First-principles data

| formula | symmetry | case | method | remark | result |
|---|---|---|---|---|---|
| AuSb | Fm-3m, no. 225 | - | r2SCAN meta-GGA | - | density of states within about 0.2 eV of the Fermi level 0.463 states/eV per atom; mean Fermi velocity 13.20 10⁵ m/s |
| Ca2Sc2Sb2P | I4/mmm | (100) surface, 12.1 Å film | SG4 | - | density of states within about 0.2 eV of the Fermi level 0.674 states/eV per atom |
| ScPtAgZn | - | slab model of the (110) surface, ≈9-Å-thick layer | BLYP | doubtful | density of states within about 0.2 eV of the Fermi level 0.513 states/eV per atom |
| Hf3Cu4Si2 | P-62m, no. 189 | - | DFT (PBEsol) | - | density of states within about 0.2 eV of the Fermi level 0.327 states/eV per atom |